the reaction BH3* → BH2* + H* on Ru(10-15) precovered with 2.4 Me-amd per nm², 1.69 nm² cell, Me-amd: N,N'-dimethylacetamidinate
functional: r²SCAN+rVV10//rev-vdW-DF2
remark: the same calculation in rev-vdW-DF2 missed its lab check on clean surfaces' barriers; any barrier to entering the layer is left out
energy of the transition state relative to the gas-phase reactant: -2.81 eV

the reaction MoHCp(CO)3* → MoCp(CO)3* + H* on Mo(110) precovered with 9.1 CO per nm², 1.75 nm² cell
functional: optB88-vdW//rev-vdW-DF2
remark: the same calculation in rev-vdW-DF2 missed its lab check on clean surfaces' barriers; any barrier to entering the layer is left out
energy of the transition state relative to the gas-phase reactant: -3.94 eV